Computed values

[DFT (r2SCAN)] BPSe4 (I-4), neutral P self-interstitial (P_i), calculated in a cell of 30 atoms: largest shift of a host atom = 1.126 Å
[DFT (r2SCAN)] Sc2Hf2N3 (P-1), neutral C at an interstitial site (C_i), calculated in a cell of 28 atoms: largest shift of a host atom = 0.093 Å
[r2SCAN+D3(BJ)] SrCdSbBr (R-3m), neutral H at an interstitial site (H_i), calculated in a cell of 32 atoms: largest shift of a host atom = 0.247 Å
[DFT (r2SCAN)] Rb2CrF6 (Fm-3m), neutral Rb self-interstitial (Rb_i), calculated in a cell of 36 atoms: largest shift of a host atom = 0.562 Å
[DFT (r2SCAN)] BaCuZn2 (R-3m), neutral C at an interstitial site (C_i), calculated in a cell of 32 atoms: largest shift of a host atom = 0.402 Å
[DFT (r2SCAN)] YScAuAg (F-43m), neutral O at an interstitial site (O_i), calculated in a cell of 32 atoms: largest shift of a host atom = 0.575 Å
[DFT (r2SCAN)] HgSnAs2 (I-42d), neutral He at an interstitial site (He_i), calculated in a cell of 32 atoms: largest shift of a host atom = 0.158 Å
[DFT (r2SCAN)] CsCaMnCl6 (C2), neutral Cs interstitial, 27-atom cell: largest shift of a host atom = 0.532 Å